Simulation summary

gas-phase oxidative-addition pathway from Co(CH2CHCH2)(CO)2 + SiH4 to CoH(CH2CHCH2)(SiH3)(CO)2 / ωB97M-V//ωB97X-D3(BJ) (remark: this method missed its lab check on activation energies; part of the path wasn't followed, so the barrier may be higher) / transition-state enthalpy at 298 K (relative to the separated reactants, singlet path) -11.2 kJ/mol
the gas-phase addition MoO2Br2 + HCHO → Mo(HCOO)(OH)Br2 / PW6B95-D3(BJ)//ωB97X-D3(BJ) (remark: not checked against measurements) / transition-state enthalpy at 298 K (relative to the separated reactants, singlet path, step 2 of 2) 189.0 kJ/mol
gas-phase ligand exchange Ir(acac)(CO)2 + AlH3 → IrH(CO)2 + AlH2(acac), acac: acetylacetonate / PW6B95-D3(BJ)//ωB97X-D3(BJ) (remark: not checked against measurements; part of the path wasn't followed, so the barrier may be higher) / transition-state enthalpy at 298 K (relative to the separated reactants, singlet path, step 2 of 2) -135.4 kJ/mol
the gas-phase ligand exchange Cu(Me-amd) + SiH3N(CH3)2 → Cu(N(CH3)2) + SiH3N(C(CH3)(NCH3))(CH3), Me-amd: N,N'-dimethylacetamidinate / ωB97M-V//ωB97X-D3(BJ) (remark: not checked against measurements) / transition-state enthalpy at 298 K (relative to the separated reactants, singlet path, step 1 of 2) -78.3 kJ/mol
addition channel of the gas-phase MoOCl4 + BCl3 reaction leading to Mo(BCl2O)Cl5 / r²SCAN-D4//ωB97X-D3(BJ) (remark: not checked against measurements) / transition-state enthalpy at 298 K (relative to the separated reactants, singlet path, step 2 of 2) 18.8 kJ/mol
the gas-phase reaction Al(CH3CH(CH3)O)(CH3)2 + SiH(OSiH3)3 → Al(Si(OSiH3)3)(CH3)2 + CH3CH(CH3)OH, second reactant: a molecular model of a hydride; surface modeled: silica / ωB97M-V//ωB97X-D3(BJ) (remark: not checked against measurements; another of the model's groups binds in the highest saddle, which may lie too low) / transition-state enthalpy at 298 K (relative to the separated reactants, singlet path, step 2 of 2) 106.3 kJ/mol
gas-phase ligand exchange Ir(acac)(CO)2 + SiH(CH3)3 → IrH(CO)2 + Si(CH3)3(OC(CH3)(CHC(CH3)(O))), acac: acetylacetonate / PW6B95-D3(BJ)//ωB97X-D3(BJ) (remark: not checked against measurements) / transition-state enthalpy at 298 K (relative to the separated reactants, singlet path, step 2 of 2) 101.7 kJ/mol
the gas-phase ligand exchange Ir(acac)(CO)2 + SiH3N(CH3)2 → Ir(N(CH3)2)(CO)2 + SiH3OC(CH3)(CHC(CH3)(O)), acac: acetylacetonate / PBE0-D3(BJ)//ωB97X-D3(BJ) (remark: not checked against measurements; a far lower saddle may exist) / transition-state enthalpy at 298 K (relative to the separated reactants, singlet path, step 1 of 2) 39.9 kJ/mol